Calculated properties

Task: estimate the SevenNet-l3i5 (machine-learned potential) result for Ir₂Ag₃ (space group R3̄m, rhombohedral).
Answer: GH 38.31 GPa, VRH Young's modulus 106.1 GPa, C11 288.0 GPa, C12 153.7 GPa, C13 99.60 GPa and C33 168.9 GPa

Task: estimate the SevenNet-0 (machine-learned potential) result for TaNb₄MoC₃ (space group Cm, monoclinic).
Answer: GH 64.18 GPa, VRH Young's modulus 175.9 GPa, VRH Poisson's ratio 0.371, isotropic aggregate VP 5.896 km s⁻¹, transverse elastic wave velocity in the polycrystal 2.673 km s⁻¹ and Debye characteristic temperature from elastic data 371.7 K

Task: estimate the PET-OMat-S (machine-learned potential) result for YRu (space group P6₃/mmc, hexagonal).
Answer: GH 39.38 GPa, VRH Young's modulus 103.6 GPa, C11 131.0 GPa, C12 60.39 GPa, C13 66.55 GPa and C33 215.6 GPa

Task: estimate the PET-MAD-S 1.6 (machine-learned potential) result for CdZn₃S₂Se₂ (space group Pmm2, orthorhombic).
Answer: GH 26.37 GPa, VRH Young's modulus 69.53 GPa, VRH Poisson's ratio 0.318, isotropic aggregate VP 4.492 km s⁻¹, transverse elastic wave velocity in the polycrystal 2.320 km s⁻¹ and Debye characteristic temperature from elastic data 274.0 K

Task: estimate the EAM (force field) result for Fe₆PtNi₂ (space group P3̄m1, trigonal).
Answer: GH 38.83 GPa, VRH Young's modulus 106.8 GPa, C11 237.4 GPa, C12 111.7 GPa, C13 78.22 GPa and C33 264.7 GPa

Q: What does r2SCAN give for Ga₄In₃N₇ (space group R3m, rhombohedral)?
A: The GH is 76.28 GPa, the VRH Young's modulus is 198.2 GPa, the C11 is 282.1 GPa, the C12 is 104.8 GPa and the C13 is 90.32 GPa.

Q: What does SevenNet-l3i5 (machine-learned potential) give for LiNaPb₂Cl₆ (space group R3, rhombohedral)?
A: The GH is 7.57 GPa, the VRH Young's modulus is 19.99 GPa, the C11 is 30.16 GPa, the C12 is 17.31 GPa, the C13 is 12.56 GPa and the C33 is 24.69 GPa.

Task: estimate the PET-MAD-S 1.6+D3(BJ) (machine-learned potential) result for C7Cl5N (space group Pc).
Answer: GH 3.92 GPa, VRH Young's modulus 10.28 GPa and VRH Poisson's ratio 0.312

Task: estimate the PET-MAD-S 1.6 (machine-learned potential) result for MgCdS₂ (space group Amm2, orthorhombic).
Answer: GH 13.66 GPa, VRH Young's modulus 35.83 GPa, VRH Poisson's ratio 0.311, isotropic aggregate VP 3.872 km s⁻¹, transverse elastic wave velocity in the polycrystal 2.027 km s⁻¹ and Debye characteristic temperature from elastic data 230.6 K

Q: What does PET-OMat-S (machine-learned potential) give for Y₂ScZn₆Al₆ (space group Fmmm, orthorhombic)?
A: The GH is 42.15 GPa, the VRH Young's modulus is 107.6 GPa, the VRH Poisson's ratio is 0.276, the isotropic aggregate VP is 5.372 km s⁻¹, the transverse elastic wave velocity in the polycrystal is 2.988 km s⁻¹ and the Debye characteristic temperature from elastic data is 376.5 K.

Task: estimate the PET-MAD-S 1.6 (machine-learned potential) result for Rb₂InAuH₆ (space group I4/mmm, tetragonal).
Answer: GH 25.44 GPa, VRH Young's modulus 60.06 GPa, C11 86.27 GPa, C12 17.48 GPa, C13 16.70 GPa and C33 34.10 GPa

Q: What does PET-OMAD-S+D3(BJ) (machine-learned potential) give for AlPSnS (space group P3m1, trigonal)?
A: The GH is 29.49 GPa, the VRH Young's modulus is 73.28 GPa, the C11 is 105.5 GPa, the C12 is 26.00 GPa, the C13 is 22.13 GPa and the C33 is 79.62 GPa.

Task: estimate the PET-OMat-S+D3(BJ) (machine-learned potential) result for Cd₅Mg₂S₆Se (space group R3m, rhombohedral).
Answer: GH 16.46 GPa, VRH Young's modulus 45.00 GPa, C11 84.04 GPa, C12 45.44 GPa, C13 40.28 GPa and C33 88.98 GPa

Q: What does rVV10 give for C₆F₄Cl₂ (space group P2₁/c, monoclinic)?
A: The GH is 3.95 GPa, the VRH Young's modulus is 10.64 GPa and the VRH Poisson's ratio is 0.345.

Q: What does PET-OMat-S (machine-learned potential) give for Fe₄IrNiSi₂ (space group P4̄m2, tetragonal)?
A: The GH is 68.64 GPa, the VRH Young's modulus is 185.4 GPa, the C11 is 331.7 GPa, the C12 is 113.4 GPa, the C13 is 178.5 GPa and the C33 is 257.4 GPa.

Q: What does PET-OMat-S (machine-learned potential) give for Sc₃CoIn₃Ge₂ (space group P6̄2m, hexagonal)?
A: The GH is 46.09 GPa, the VRH Young's modulus is 116.9 GPa, the C11 is 142.8 GPa, the C12 is 55.95 GPa, the C13 is 60.26 GPa and the C33 is 118.7 GPa.

Q: What does PET-OMat-S (machine-learned potential) give for Ta₃W₃Mo₂ (space group Immm, orthorhombic)?
A: The GH is 87.51 GPa, the VRH Young's modulus is 234.4 GPa, the VRH Poisson's ratio is 0.340, the isotropic aggregate VP is 4.754 km s⁻¹, the transverse elastic wave velocity in the polycrystal is 2.344 km s⁻¹ and the Debye characteristic temperature from elastic data is 306.1 K.

Q: What does rigid-ion Morse (force field) give for SrCaSn4O10 (space group P1)?
A: The GH is 58.05 GPa, the VRH Young's modulus is 152.7 GPa, the VRH Poisson's ratio is 0.315, the isotropic aggregate VP is 6.041 km s⁻¹, the transverse elastic wave velocity in the polycrystal is 3.140 km s⁻¹ and the Debye characteristic temperature from elastic data is 440.0 K.

Task: estimate the PET-OMat-S (machine-learned potential) result for PbGeS2 (space group P4/mmm).
Answer: GH 31.10 GPa, VRH Young's modulus 80.07 GPa, C11 101.7 GPa, C12 64.45 GPa, C13 21.84 GPa and C33 144.9 GPa

Q: What does PET-OMAD-S (machine-learned potential) give for V₃Re₄ (space group R3̄, rhombohedral)?
A: The GH is 119.2 GPa, the VRH Young's modulus is 314.3 GPa, the C11 is 445.2 GPa, the C12 is 205.7 GPa, the C13 is 210.7 GPa and the C33 is 446.4 GPa.

Task: estimate the PET-MAD-S 1.6 (machine-learned potential) result for Cs₂RbZn₁₂As₉ (space group Cmmm, orthorhombic).
Answer: GH 23.49 GPa, VRH Young's modulus 58.34 GPa, VRH Poisson's ratio 0.242, isotropic aggregate VP 3.551 km s⁻¹, transverse elastic wave velocity in the polycrystal 2.072 km s⁻¹ and Debye characteristic temperature from elastic data 241.0 K

Q: What does MACE-MPA-0 (machine-learned potential) give for Ba₂RuPdZn (space group Imm2, orthorhombic)?
A: The GH is 16.81 GPa, the VRH Young's modulus is 44.69 GPa, the VRH Poisson's ratio is 0.330, the isotropic aggregate VP is 3.079 km s⁻¹, the transverse elastic wave velocity in the polycrystal is 1.552 km s⁻¹ and the Debye characteristic temperature from elastic data is 174.8 K.

Measurements on GeO2 (amorphous, vitreous) find a shear modulus of 18.1 GPa (298 K) and a Young's modulus of 45 GPa (77 K).
Q: What does r2SCAN give for alpha-cristobalite GeO2 (space group P41212)?
A: The GH is 25.72 GPa, the VRH Young's modulus is 54.32 GPa, the C11 is 48.52 GPa, the C12 is 2.62 GPa and the C13 is 9.58 GPa.

Q: What does PET-OMat-S (machine-learned potential) give for AuPd₄ (space group Immm, orthorhombic)?
A: The GH is 33.63 GPa, the VRH Young's modulus is 94.16 GPa, the relative energy vs. the I4/mmm polymorph is -3.70 meV per atom, the VRH Poisson's ratio is 0.400, the isotropic aggregate VP is 3.932 km s⁻¹ and the transverse elastic wave velocity in the polycrystal is 1.605 km s⁻¹.